Computed values

Crystal & Symmetry & measured & Functional & Remark & Formation energy [eV per atom] \\
\hline
hexagonal WSTe & P$\bar{6}$m2 & - & r2SCAN & doubtful: it includes the strain energy of another functional's geometry & -0.39 \\
orthorhombic Al$_{4}$O$_{5}$ & Cmcm & - & PBEsol & doubtful: it includes the strain energy of another functional's geometry & -2.53 \\
trigonal LaYO$_{3}$ & P3m1 & - & PBEsol & - & -3.56 \\
spinel Co$_{2}$SiO$_{4}$ & - & Co2SiO4 (olivine, Pnma): formation enthalpy = -1406.7 kJ/mol (298.15 K) & LDA & doubtful: it includes the strain energy of another functional's geometry & -1.82 \\
tetragonal Sr$_{2}$RuNbO$_{6}$ & P4/mcc & - & PBE & doubtful: it includes the strain energy of another functional's geometry & -2.53 \\
orthorhombic TaSnW$_{2}$S$_{8}$ & Pmm2 & - & r2SCAN & doubtful: it includes the strain energy of another functional's geometry & -0.66 \\
Ag3Cu3Sn2 & R3m & - & r2SCAN & doubtful: it includes the strain energy of another functional's geometry & 0.16 \\
K4PbCSe & R3m & - & PBE+D3 & doubtful: it includes the strain energy of another functional's geometry & -0.05 \\
tetragonal MgNb$_{2}$Se$_{6}$ & P4$_{2}$/mnm & - & PBEsol & doubtful: it includes the strain energy of another functional's geometry & -0.59 \\
monoclinic IrPt$_{2}$Te$_{6}$ & C2/m & - & vdW-DF-C09 & - & -0.21 \\
hexagonal YScH$_{6}$O$_{6}$ & P$\bar{6}$ & - & PBE & doubtful: it includes the strain energy of another functional's geometry & -1.86 \\
rhombohedral Zn$_{4}$TeSe$_{3}$ & R3m & - & PBEsol & - & -0.58 \\